formula & system & functional & remark & result \\
\hline
(101) surface of α-cristobalite SiO2 with 4.9 Q³ silanols per nm² & reaction O-WF5* + H2Se → O-WF4(SeH)* + HF (co-reactant's ligand exchange; following O-H* + WF6 → O-WF5* + HF; the grafted W is bonded to one O of the surface), 1.63 nm² cell & HSE06-D3(BJ)//r2SCAN+rVV10 with a ωB97M-V cluster correction & r2SCAN+rVV10 missed its lab check on barriers; a higher saddle may lie on the way & E_act (adsorbed reactants → TS) 1.16 eV; saddle-point energy relative to the reactant asymptote 0.74 eV; ΔE‡_rev (adsorbed products → TS) 0.50 eV; overall energy barrier including desorption (largest rise from any state to a subsequent one) 1.16 eV \\
vitreous La2Si2O7 & reaction Si-O + H2S → Si-SH + H-O of one molecule with one Si-O bond, at one 1.66 Å bond picked as typical, with the attacked Si bonded to 4 O, and the leaving O to 2 Si at an angle of 118° to the bond & r2SCAN on r2SCAN+rVV10 geometries & barely checked against measurements; a learned potential made the glass; other bonds change too; probably about 0.2 eV too low, to judge by coupled cluster on molecules; the search is unsure in glasses with a metal; the highest of 2 saddles; includes the molecule's move from another atom, where it may react more easily; a higher saddle may lie on the way & energy barrier relative to the most stable pre-reaction complex at the bond 1.04 eV \\